DFT results

| Formula | Space group | System | Method | Remark | Result |
|---|---|---|---|---|---|
| Ta<sub>4</sub>N<sub>5</sub> | I4/m, #87 | Bi<sub>N</sub>, the lowest of the inequivalent sites | r²SCAN | not checked against measurements | Bi impurity formation energy, referenced to bulk Bi and N<sub>2</sub> 9.29 eV |
| InAl<sub>3</sub>As<sub>4</sub> | P-43m, #215 | F<sub>As</sub>, an ordered alloy | HSE06 | - | trap level E<sub>t</sub> − E<sub>v</sub> (2+/0) 0.65 eV; trap depth E<sub>c</sub> − E<sub>t</sub> (2+/0) 1.51 eV |